Q: What does rSCAN give for Co₄NiRu₃ (No. 38)?
A: The electronic density of states near the Fermi level (within about 0.2 eV) is 0.860 states/eV per atom, the electron spin polarization in an energy window around EF is 3.68 % and the maximum local spin moment is 1.819 μB.

Task: estimate the WC result for Co₂FePd (No. 99).
Answer: electronic density of states near the Fermi level (within about 0.2 eV) 0.870 states/eV per atom, average Fermi velocity 3.321 10⁵ m/s, electron spin polarization in an energy window around EF -61.36 % and maximum local spin moment 2.765 μB